Crystal  System  Functional  Remark  Result
fluorine-terminated silicon (100) in the 2×1 reconstruction (one F at each end of every dimer)  one impact of a neutral 25 eV Xe atom, incidence normal to the surface, impact site 0.1 Å from the uppermost Si atom, passing 0.59 Å from F sitting 1.5 Å above the top and 0.10 Å from Si sitting at the top, target at 0 K, taken at the strongest force on the projectile  r2SCAN molecular dynamics  one trajectory, not a mean  force on the projectile 12.1 eV/Å; distance from the projectile to the nearest F atom 1.98 Å; depth of the projectile (below the host's highest atom, negative above it) -3.05 Å; kinetic energy of the projectile 18.24 eV
fluorinated monoclinic HfO2(-111), with 18.3 F per nm²  one impact of a neutral 50 eV Ar atom, incident at 75° from the normal, on a line that passes 1.62 Å from F 0.6 Å above the top and 1.93 Å from F 1.8 Å above the top, slab at 0 K, at the moment of the greatest force on the projectile  r2SCAN molecular dynamics  one trajectory, not a mean  force on the projectile 21.8 eV/Å; distance from the projectile to the nearest F atom 1.64 Å; depth of the projectile (below the host's highest atom, negative above it) -2.38 Å; kinetic energy of the projectile 38.19 eV
adsorbate-free amorphous Al₂O₃  one impact of a neutral 25 eV H atom, 0 K slab, normal-incidence trajectory whose line lies 0.79 Å from O 0.6 Å under the top and 0.88 Å from Al 1.2 Å under the top, taken at the projectile's force maximum  r2SCAN molecular dynamics  one trajectory, not a mean; a learned potential made the glass  force on the projectile 33.4 eV/Å; distance from the projectile to the nearest Al atom 0.95 Å; kinetic energy of the projectile 12.93 eV
amorphous Si₃N₄ with NH₂ and NH (rearranged configuration)  one impact of a neutral 35 eV Ar atom, 0 K slab, normal-incidence trajectory whose line lies 1.12 Å from N 4.2 Å under the top and 0.41 Å from Si 5.2 Å under the top, taken at the projectile's force maximum  r2SCAN molecular dynamics  one trajectory, not a mean; a learned potential made the glass  force on the projectile 27.4 eV/Å; distance from the projectile to the nearest Si atom 1.63 Å; depth of the projectile (below the host's highest atom, negative above it) 3.89 Å; kinetic energy of the projectile 11.37 eV